harmonic transition-state theory on r²SCAN+rVV10//rev-vdW-DF2 gives the reaction Ti(CH3CH(CH2)O)(CH3CH(CH3)O)* → Ti(CH3CH(CH3)O)* + CH3CH(CH2)O* on Si/Ti-terminated C54-TiSi2(131) (axes a < b < c) (remark: the same calculation in rev-vdW-DF2 missed its lab check on barriers; the barrier may be too low, as DFT didn't follow the whole path) a log10 k_f(200 °C) in s⁻¹ of -5.8, a log10 k_f(300 °C) in s⁻¹ of -2.5, a log10 k_f(400 °C) in s⁻¹ of -0.2 and a log10 of the reverse rate coefficient in s⁻¹ per surface site at 300 °C, for unit coverages of the reacting species of 5.6.

harmonic transition-state theory on rev-vdW-DF2 gives the reaction N2H4* → 2 NH2* on Ru(0001) precovered with 1.3 (Cp) per nm² (1.59 nm² cell) (remark: this method missed its lab check on clean surfaces' barriers) a log10 k_f(200 °C) in s⁻¹ of 10.3, a log10 k_f(300 °C) in s⁻¹ of 10.7, a log10 k_f(400 °C) in s⁻¹ of 11.1 and a log10 of the reverse rate coefficient in s⁻¹ per surface site at 300 °C, for unit coverages of the reacting species of -6.1.

harmonic transition-state theory on optB88-vdW//rev-vdW-DF2 predicts that the reaction BF2* → BF* + F* on W(110) (remark: the same calculation in rev-vdW-DF2 missed its lab check on barriers) has a log10 k_f(200 °C) in s⁻¹ of 9.5, a log10 k_f(300 °C) in s⁻¹ of 10.0, a log10 k_f(400 °C) in s⁻¹ of 10.4 and a log10 of the reverse rate coefficient in s⁻¹ per surface site at 300 °C, for unit coverages of the reacting species of 5.2.

harmonic transition-state theory on optB88-vdW//rev-vdW-DF2 predicts that the reaction CH2CHCH(a) → CH2CHC(a) + H(a) on PtSi(011), Si termination, b < a < c axis convention (remark: the same calculation in rev-vdW-DF2 missed its lab check on barriers) has a log10 k_f(200 °C) in s⁻¹ of -10.1, a log10 k_f(300 °C) in s⁻¹ of -6.1, a log10 k_f(400 °C) in s⁻¹ of -3.3 and a log10 of the reverse rate coefficient in s⁻¹ per surface site at 300 °C, for unit coverages of the reacting species of 3.2.